Computed values

Q: What does PBEsol+D3 give for a Sn-on-In substitution (Sn_In) in tetragonal LiCd₂InTe₄ (I4̄2m, #121) (1/4 substitution) (remark: doubtful)?
A: The total spin moment per cell is 0.452 μB and the largest on-site spin moment is 0.088 μB.

Q: What does r2SCAN give for a Ge-on-In substitution (Ge_In) (site 1 of 2) in monoclinic Y₃Sc₃In₂N₈ (Pm, #6) (1/4 substitution)?
A: The total spin moment per cell is 0.921 μB and the largest on-site spin moment is 0.178 μB.

Task: estimate the r2SCAN result for a La-on-Np substitution (La_Np) in cubic NpAl₃ (Pm3̄m, #221) (1/8 substitution) (remark: doubtful: the moment doesn't fit the electron count, so bands are partly filled on this k-mesh).
Answer: total spin moment per cell 3.459 μB and largest on-site spin moment 3.511 μB

Q: What does HSE06 give for Er substituting for Mg in MgCN2 (R-3m) (1 in 16)?
A: The total spin moment per cell is 4 μB and the largest on-site spin moment is 3.151 μB.

Task: estimate the TASK result for N substituting for O (3-fold site) in CaH12O6Cl2 (P321) (1 in 12).
Answer: total spin moment per cell 0.999 μB and largest on-site spin moment 0.697 μB

Task: estimate the r²SCAN-L result for Y substituting for Te in TeO3 (R-3c) (1 in 8).
Answer: total spin moment per cell 3 μB and largest on-site spin moment 0.255 μB

Task: estimate the r²SCAN+D3(BJ) result for a neutral Cl-site vacancy (V_Cl) (site 2 of 3) in triclinic TiN₃Cl₃ (P1̄, #2) (28 atoms/cell).
Answer: total spin moment per cell 1 μB and largest on-site spin moment 0.544 μB

Task: estimate the MS1 result for Cd substituting for Sn in Sr2SnO4 (Cmce) (1 in 4).
Answer: total spin moment per cell 2 μB and largest on-site spin moment 0.272 μB

Task: estimate the r²SCAN+rVV10 result for a neutral H interstitial in MnAuO3 (P21/m) (30-atom cell) (remark: not the ground state).
Answer: total spin moment per cell 25 μB and largest on-site spin moment 3.683 μB

Q: What does r2SCAN give for neutral Cu in an interstitial position (Cuᵢ) in orthorhombic Cs₂ZnSi (Cmcm, #63) (32 atoms/cell)?
A: The total spin moment per cell is 1 μB and the largest on-site spin moment is 0.093 μB.

Task: estimate the TASK result for a H-on-O substitution (H_O) (next to 1 Te) in gamma-tellurium dioxide (1/16 substitution).
Answer: total spin moment per cell 0.999 μB and largest on-site spin moment 0.320 μB

Q: What does r2SCAN give for a Si-on-Al substitution (Si_Al) (site 1 of 4) in trigonal NiCu₅Al₄ (P3m1, #156) (25% Si-doped) (remark: doubtful)?
A: The total spin moment per cell is 0.578 μB and the largest on-site spin moment is 0.540 μB.

Task: estimate the r2SCAN result for a neutral Cd-site vacancy (V_Cd) (site 3 of 6) in monoclinic Cd₆S₅Se (Cm, #8) (36 atoms/cell) (remark: doubtful: the moment doesn't fit the electron count, so bands are partly filled on this k-mesh).
Answer: total spin moment per cell 1.248 μB and largest on-site spin moment 0.215 μB

Q: What does r2SCAN give for a Ru-on-Zr substitution (Ru_Zr) in monoclinic zirconium dioxide (12.5% Ru-doped)?
A: The total spin moment per cell is 2 μB and the largest on-site spin moment is 1.249 μB.

Q: What does PBEsol give for a Fe-on-Co substitution (Fe_Co) in orthorhombic CoNi₃B₂ (Fmm2, #42) (25% Fe-doped) (remark: doubtful: two programs disagree under PBEsol)?
A: The total spin moment per cell is 3.518 μB.

Task: estimate the r2SCAN result for a neutral Ti interstitial in TiNbF6 (Fm-3m) (32-atom cell).
Answer: total spin moment per cell 16 μB and largest on-site spin moment 1.954 μB

Q: What does r²SCAN+rVV10 give for a neutral Ta-on-Ru antisite in Ta2RuFe3 (P63/mmc) (36-atom cell) (remark: doubtful)?
A: The total spin moment per cell is 41.27 μB.

Task: estimate the PBEsol result for neutral antisite Ga on the In sublattice (Ga_In) in tetragonal Ni₆InGa (P4/mmm, #123) (32 atoms/cell) (remark: doubtful: a reported test of magnetic order or of stability may not show what is said of it).
Answer: total spin moment per cell 5.832 μB

Q: What does PBEsol give for In substituting for Zr in Rb2ZrCl4Br2 (C2/m) (1 in 4) (remark: doubtful)?
A: The total spin moment per cell is 0.455 μB and the largest on-site spin moment is 0.061 μB.

Task: estimate the r²SCAN+D3(BJ) result for a Se-on-Ga substitution (Se_Ga) in 3C-gallium phosphide (1/16 substitution).
Answer: total spin moment per cell 1 μB and largest on-site spin moment 0.308 μB

Task: estimate the r²SCAN-L result for a Se-on-O substitution (Se_O) in cubic CaCu₃Sn₄O₁₂ (Im3̄, #204) (1/24 substitution).
Answer: total spin moment per cell 6 μB and largest on-site spin moment 0.622 μB

Q: What does LMBJ give for a neutral As vacancy (site 2 of 6) in InAl7As8 (Pmm2) (32-atom cell) (remark: doubtful)?
A: The total spin moment per cell is 0.999 μB.

Q: What does EV93 give for a Bi-on-Ti substitution (Bi_Ti) in monoclinic TiC₂O₆ (P2₁/c, #14) (1/4 substitution)?
A: The total spin moment per cell is 1.001 μB and the largest on-site spin moment is 0.142 μB.

Q: What does r²SCAN+D3(BJ)-ATM give for a Sb-on-Se substitution (Sb_Se) (next to 1 Si and 1 Sn) in monoclinic SnGe₂SiSe₈ (P2, #3) (1/16 substitution)?
A: The total spin moment per cell is 1 μB and the largest on-site spin moment is 0.335 μB.